{"formula": "Cu3AsO4", "sg": "I-42m, #121", "xc": "r2SCAN meta-GGA", "ΔHf [eV/atom]": -0.7}